DFT results

| crystal | system | theory | remark | d(Si–H) at the transition state for the bond being cleaved [Å] | magnitude of the imaginary frequency at the transition state in the rigid-slab approximation [cm^-1] | Bader charge on the adsorbate in the transition state (net) [e] | ΔZPE‡ (forward) [eV] |
|---|---|---|---|---|---|---|---|
| reaction Si2H6* → SiH3SiH2* + H* on Ru/Si-terminated CsCl-type RuSi(110) precovered with 7.2 Cl per nm² | 0.97 nm² cell | rev-vdW-DF2 | the surface itself rearranges; the layer rearranges into a higher form than its reference, and a lower one may exist | 2.63 | 467 | 0.40 | 0.03 |